Calculated properties

Formula & Space group & System & Theory & Result & measured \\
\hline
AlOF & Pmn2$_1$, no. 31 & - & r²SCAN & volumetric mass density 3.67 g/cm3; energy relative to competing phases 89 meV/atom; cohesive energy 5.91 eV/atom & - \\
wolframite-type MgWO4 & P2/c & - & r²SCAN & volumetric mass density 6.89 g/cm3; energy relative to competing phases -99 meV/atom; cohesive energy 6.16 eV/atom & density = 6.89 g/cm³ \\
NiLaSb & P6$_3$/mmc, no. 194 & - & r2SCAN+rVV10 & atomic volume 23.5 Å³/atom & - \\
cubic PbTiO3 & Pm-3m & (100) surface, another cut & r²SCAN & specific surface energy 0.89 J/m^2 & - \\